Simulation summary

compound; space group; theory; result
L10 TaIr; -; PET-OMat-S (machine-learned potential); "shear modulus (Hill average) 99.83 GPa; Young's modulus (Hill average) 265.6 GPa; elastic constant C11 408.1 GPa; elastic constant C12 171.7 GPa; elastic constant C13 187.6 GPa; elastic constant C33 441.2 GPa"
Cs3F2Cl; P-3m1; GGA-PBEsol; "lowest optical phonon at the zone centre (negative if imaginary) 39.85 cm⁻¹; mean electronic relative permittivity 2.504; long-wavelength refractive index (mean over directions) 1.582; birefringence (extraordinary less ordinary index) 0.015"